DFT results

Ir4HfMg3 (111) surface (P4/mmm, No. 123) | DFT (r2SCAN) | E_surf 2.29 J/m2
Zn3Ag2Ba (Cmcm, No. 63) | DFT (r2SCAN) | r2SCAN electron-phonon resistivity at 300 K in the lowest-resistivity direction 33.12 μΩ·cm
AuPt (R-3m, No. 166) | Ziman's formula (on r2SCAN's electron-phonon coupling, with PBEsol's spin-orbit correction) | r2SCAN phonon-limited temperature coefficient of resistivity α at 300 K with any correction for spin-orbit coupling 0.346 % per K
Hg2BeTe3 (Cmc21) | Boltzmann equation in r2SCAN+rVV10 | wave-like tunneling fraction of the lattice thermal conductivity at 300 K from the Boltzmann transport equation with r2SCAN 12.00 % | κph anisotropy ratio (max/min, 300 K, r2SCAN-BTE) 1.23 | lowest principal lattice thermal conductivity at 300 K from the phonon Boltzmann equation with r2SCAN force constants 0.64 W m-1 K-1 | average phonon linewidth-to-frequency ratio at 300 K from the Boltzmann transport equation with r2SCAN 4.60 % | direction-averaged lattice thermal conductivity κL at 300 K from dispersion-corrected r2SCAN 0.70 W m-1 K-1
SrRh2Sb2 (P4/nmm), (100) surface | r2SCAN+rVV10 | work function Φ 3.95 eV
Ga2SiTe (I-42d, No. 122), temperature: 300, bands: hse06, carriers: electrons, doping: 19 | strained cells' stresses (r2SCAN+rVV10) | longitudinal elastic constant supplied to AMSET 107 GPa
Sn2NiLi (R3m, No. 160) | DFT (r2SCAN) | net spin moment 0.00 μ_B/atom
Ga3Ca2Ge (111) surface (Pmm2, No. 25) | DFT (r2SCAN) | E_surf 0.83 J/m2
triple perovskite Os2Ba3LiO9 | DFT (r2SCAN) | bulk modulus 94 GPa
InAlO3 (P63/mmc) | r2SCAN+rVV10 | volume 10.8 Å³/atom
YRbTe2 (P6_3/mmc, No. 194) | DFT (r2SCAN) | lattice thermal conductivity along the a axis at 300 K from the Boltzmann transport equation with r2SCAN 2.80 W m-1 K-1 | lattice thermal conductivity along the b axis at 300 K (BTE, r2SCAN) 2.80 W m-1 K-1 | r2SCAN BTE lattice thermal conductivity along c at 300 K 1.48 W m-1 K-1 | phonon mean free path at 50% cumulative lattice thermal conductivity at 300 K (BTE, r2SCAN) 14.3 nm | isotropic average of the lattice thermal conductivity tensor at 300 K without isotopic disorder (phonon Boltzmann equation, r2SCAN meta-GGA) 2.39 W m-1 K-1 | r2SCAN BTE 4ph share of heat-carrying phonon scattering at T = 300 K 11.3 %
V6SnO12 (P-1, No. 2) | r2SCAN+U | bulk modulus 204 GPa